Crystal  Symmetry  Theory  Mean atomic volume [Å^3/atom]
Sn4Te3SeH4I4  R3m  rVV10  27.4
ordered In0.25Al0.75As  I4/mmm, No. 139  r2SCAN-L  19.7
Ta4V2FeCo  P4/mmm  SevenNet-0 (machine-learned potential)  14.9
Sc2TeS  P4/mmm  rSCAN  21.9